compound, symmetry, case, functional, calculated band gap [eV]
NaCd2GaSe3S, "Cm, #8", -, DFT (PBEsol), 1.2
SnCSi, "P-3m1, #164", -, HSE06 hybrid DFT, 0.0
NbPt2S2Se4, "P3m1, #156", -, HSE06 hybrid DFT, 0.0
Ti2SiGe, "P2/m, #10", -, HSE06 hybrid DFT, 0.0
ScGaAl2N4, "Pmm2, #25", "+2% biaxial strain in the (001) plane, other dimensions held", DFT (PBEsol), 2.6
SnGe3, "R-3m, #166", -, r2SCAN+SOC, 0.0
NaAu2Cl3, "I4/mmm, #139", on the lattice of NaAg2Cl3, DFT (PBEsol), 0.0
K2SnTeO6, "R3, #146", -, HSE06 hybrid DFT, 4.4